First-principles data

Q: What does r2SCAN+rVV10//rev-vdW-DF2 give for the dissociation of adsorbed MoI into adsorbed Mo and I on Mo(321) (remark: this method puts whole depositions too far uphill)?
A: The reaction energy E_rxn, non-interacting separate adsorbates is 0.10 eV.

Q: What does HSE06 hybrid DFT give for the Zrᵢ defect in diamond cubic Si (space group Fd3̄m) (charge +2, spin 1, about C3v symmetry, nucleus: Si with 4 Si at 2.34 to 2.46 Å and 1 Zr at 2.85 Å, 2.85 Å from the atom with the most spin, mean of 3 alike)?
A: The spin-up minus spin-down electron count in the atom's Voronoi cell is 0.123 electrons, the PAW-sphere s spin population of the atom is 0.002 electrons and the p-orbital spin population in the atom's PAW sphere is 0.040 electrons.

Q: What does HSE06 ΔSCF on r2SCAN geometries give for a Ga atom (neighbours O at 1.80, 1.81 and 1.86 Å; H at 1.67 Å; nearest metal Zn at 3.05 Å; 1.67 Å from the defect) at an O vacancy holding two H (charge +2; as one H on metal and a hydroxyl; the missing O was bonded to 2 In, 1 Ga and 1 Zn; nearest metals Ga at 1.9 Å, Zn at 2.1 Å, In at 2.3 Å, In at 2.5 Å and Zn at 3.3 Å) in amorphous InGaZnO4 (cooled at 3 K/ps) (remark: not checked against measurements; a learned potential made the glass; without the cell's charged background, about 0.2 eV higher per unit of positive charge)?
A: The Ga 2p core-level shift (CLS) from the mean Ga binding energy in the pristine film is 0.50 eV.

Task: estimate the B3LYP-D4/C-PCM with no outer waters result for the [Cu(C₆H₄O₂)(H₂O)₂] species in an aqueous medium (distorted tetrahedral, doublet, ligand bound by 2 phenolic O; ligand, in any protonation state: catecholate) (remark: a ligand is largely a radical, so the oxidation state is only formal).
Answer: shortest bond length from Cu to the ligand's phenolic O 2.071 Å, longest bond length from Cu to the ligand's phenolic O 2.089 Å and Cu–OH₂ distance 2.122 Å